Calculated properties

Task: estimate the LDA result for Fe2Pt7 [Fmmm, orthorhombic] (remark: doubtful: it includes the strain energy of another functional's geometry).
Answer: formation energy -0.13 eV per atom

Task: estimate the r²SCAN result for CaTiSiGeO7 [P1].
Answer: formation energy -2.91 eV per atom

Q: What does optB88-vdW give for Li2Al2SeS3 [P1, triclinic] (58% unlike-species pairs, P1 ordering) (remark: doubtful: it includes the strain energy of another functional's geometry)?
A: The energy relative to the C2 order is 73.04 meV/atom.

Task: estimate the r2SCAN+SOC result for Hf2NbMo3 [R-3m, rhombohedral] (ε_biax = -1% in the (0001) plane).
Answer: density of states within about 0.2 eV of the Fermi level 0.561 states/eV per atom

Q: What does GGA-PBEsol give for Ga4Al3As7 [R3, rhombohedral] (under 2 GPa)?
A: The hole mass (harmonic mean over directions) is 0.162 m_e.

Task: estimate the GGA-PBEsol result for LiZnInSe3 [Cm] (remark: doubtful).
Answer: hole mass (harmonic mean over directions) 0.399 m_e

Q: What does optB88-vdW give for Ag6AsPS6 [R3, rhombohedral]?
A: The calculated band gap is 1.19 eV.

Q: What does HSE give for K2HfBr5I [I4mm, tetragonal] (keeping the Tl2HfBr5I lattice)?
A: The calculated band gap is 3.69 eV.